Calculated properties

tetragonal Li2CuSbS4 [I-4] | SevenNet-l3i5 (machine-learned potential) | enthalpy of formation -0.65 eV per atom
triclinic CuHgInTe2S [P1] | r2SCAN meta-GGA | enthalpy of formation -0.36 eV per atom
WRu2Ni [I4/mmm] | HSE06 hybrid DFT | enthalpy of formation 0.09 eV per atom
cubic Fr2MnI6 [Fm-3m] | HSE06 hybrid DFT | enthalpy of formation -1.05 eV per atom
rhombohedral In3Al4As7 [R3m] | PET-OMAD-S (machine-learned potential) | enthalpy of formation -0.31 eV per atom
monoclinic K2ThSnS4 [P2/m] | PET-MAD-S 1.6 (machine-learned potential) | enthalpy of formation -1.61 eV per atom
rhombohedral TlInBi2S4 [R-3m], (1+1) SL | DFT (PBEsol) | enthalpy of formation -0.41 eV per atom
monoclinic Cs2KPdCl5F [Cm] | r2SCAN meta-GGA | enthalpy of formation -1.76 eV per atom
MgIr2In [Fm-3m] | r2SCAN meta-GGA | enthalpy of formation -0.34 eV per atom
trigonal CaAu2Te2 [P-3m1] | rev-vdW-DF2 | enthalpy of formation -0.58 eV per atom
trigonal TiMo2Si2C5 [P3m1] | DFT (PBEsol) | enthalpy of formation 0.11 eV per atom
orthorhombic In2Ga3AlAs6 [Pmm2] | PET-MAD-S 1.6 (machine-learned potential) | enthalpy of formation -0.43 eV per atom
orthorhombic Cu2MnSiSe2Te2 [Fmm2] | PET-OMat-S+D3(BJ) (machine-learned potential) | enthalpy of formation -0.16 eV per atom
In2SeBr4 [I4/mmm] | MACE-MPA-0 (machine-learned potential) | enthalpy of formation -0.59 eV per atom
tetragonal LaTi2Si4 [I4/mmm] | SOGGA | enthalpy of formation -0.68 eV per atom
ZnIn2 [I4/mcm] | r2SCAN+SOC | enthalpy of formation 0.03 eV per atom
PdSnTe4 [C2/m] | r2SCAN+SOC (remark: doubtful: it includes the strain energy of another functional's geometry) | enthalpy of formation -0.23 eV per atom
tetragonal aluminum nitride (AlN) [P42/mnm] | MS2 (remark: doubtful: it includes the strain energy of another functional's geometry) | enthalpy of formation -1.44 eV per atom; vs experiment: AlN (P63mc): formation enthalpy -76.1 kcal/mol (298 K, dissociation pressure)
tetragonal ZrNbSi2As2 [P4mm] | HSE06 hybrid DFT | enthalpy of formation -0.78 eV per atom
tetragonal TaMoN [P4/nmm] | r2SCAN meta-GGA | enthalpy of formation -0.88 eV per atom
triclinic BaAu2SiTe3Se [P1] | PBEsol+D3 (remark: doubtful: it includes the strain energy of another functional's geometry) | enthalpy of formation -0.49 eV per atom
orthorhombic NbRu3 [Pmm2] | DFT (PBEsol) | enthalpy of formation -0.06 eV per atom
tetragonal VTaMoRu [P4mm] | SevenNet-l3i5 (machine-learned potential) | enthalpy of formation -0.35 eV per atom
tetragonal AlRu2B2 [P4/mbm] | MACE-MPA-0 (machine-learned potential) (remark: doubtful: it relaxed to a cell whose proportions differ from the given one's by over 8%) | enthalpy of formation -0.41 eV per atom